Calculated properties

DFT-LDA predicts that ordered Ga0.8Al0.2P [No. 82] has a mean atomic volume of 19.7 Å³ per atom. HSE predicts that CdPd [No. 221] (on the lattice of PdIn) (remark: without LO-TO splitting) has an ω_max(Γ) of 152 cm⁻¹.